{"formula": "Sr3CuAu2As3", "sg": "Cmcm", "xc": "r2SCAN+rVV10", "ΔH_f [eV per atom]": -1.02}
{"formula": "LiAl(CO3)2", "sg": "R-3", "xc": "DFT-HSE06", "remark": "without LO-TO splitting", "highest-frequency Γ mode without LO–TO splitting [cm⁻¹]": 1493}